[DFT-r2SCAN] Nb14S5 (space group Pnma): bulk modulus B = 196 GPa
[r²SCAN+rVV10] TiO2(HF)·H2O (space group No. 2): magnetic moment = 0.00 μB/atom
[HSE06+D3] Bi4CuNiMg2Dy2 (space group No. 25) (remark: 4f moments left out): magnetic moment = 0.00 μB/atom
[DFT-r2SCAN] Ca5Ge4 (space group Pnma): heat of formation = -0.71 eV/atom
[DFT-r2SCAN] AlB2-type UB2, dilute Cu dopant: solution energy of Cu relative to its pure element = 2.60 eV, enthalpy of solution of Cu at saturation = 2.60 eV, lattice volume change per dissolved copper atom = 10.1 Å^3, change in heat of solution ΔH_sol on going from the elemental reference to saturation = 0.00 eV
[r²SCAN+rVV10] DyCsTe4 (space group No. 125): calculated density = 6.06 g/cm³, formation energy ΔE_cp relative to the most competing phases = -12 meV per atom
[DFT-r2SCAN] CaBaLiRbH6 (space group No. 146): heat of formation = -0.49 eV/atom
[DFT-r2SCAN] PdHoSb (space group No. 186) (remark: 4f levels left out): calculated VBM–CBM gap = 0.00 eV
[r²SCANh] BaMnO2 (space group P3121): magnetic moment = 0.00 μB/atom
[DFT-r2SCAN] Pt3Ni2Ta4 (space group No. 139): magnetic moment = 0.00 μB/atom
[r²SCANh] TaTlF6 (space group No. 13): V/N = 16.9 Å³ per atom
[DFT-HSE06] Ge3MoTe3O2F16 (space group No. 1): calculated VBM–CBM gap = 2.70 eV
[PET-MAD corrected by r²SCAN+U, by classical dynamics] MgBaO2 (space group No. 152), element: O, temperature: 1200, vacancies: 2 (remark: an upper limit): log₁₀ D_tr of O (or upper bound) at 1200 K for a vacancy fraction of 2% on its sublattice (classical MD, DFT-corrected potential) = -8.13 cm²/s, base-10 logarithm of the partial ionic conductivity of oxygen at 1200 K with 2% of O sites unoccupied (value or upper bound) = -2.71 log₁₀ of S/cm
[a fit to the RPA's screening (on r²SCAN's bands)] elpasolite Cs2NaLuCl6 (space group Fm-3m): screening wavenumber = 1.28 Å⁻¹
[DFT-r2SCAN] La3Ge2Si(010) surface (space group No. 62) (remark: on (010), next to La and Si): activation barrier E_a for N2(ads) dissociation calculated with the r2SCAN functional = 0.41 eV, final-state energy for N2 dissociation onto adjacent sites (r2SCAN) = -2.63 eV
[DFT-r2SCAN] NiPrB (space group No. 129): V/N = 17.7 Å³ per atom
[r²SCAN+rVV10] Ga3InSb4 (space group No. 31): calculated density = 5.64 g/cm³, formation energy ΔE_cp relative to the most competing phases = 17 meV per atom, cohesive energy per atom = 3.05 eV/atom
[DFT-r2SCAN] Zn (space group No. 194): heat of formation = 0.01 eV/atom
[DFT-r2SCAN] GaRh2Fe7 (space group No. 123), element: Rh: specific surface energy of the easiest face in its most favourable termination = 1.87 J m⁻², WF of the most easily formed facet in its most stable termination = 3.92 eV, exposed Rh fraction on the most stable surface (top view) = 0.00 %
[r²SCAN+rVV10] cubic HgCsCl3: heat of formation = -1.50 eV/atom
[DFT-r2SCAN] Ti5Si4(110) surface (space group No. 92): surface energy = 2.04 J m⁻²
[DFT-r2SCAN] W6GdLa3O23F (space group No. 1): shear modulus μ = 26 GPa, elastic modulus = 67 GPa
[DFT-r2SCAN] Mg2InIrTeO8 (space group C2), (100) surface: valence band maximum below the vacuum level = 4.69 eV
[r²SCAN+rVV10] NH4Cd2F5 (space group No. 59): bulk modulus B = 71 GPa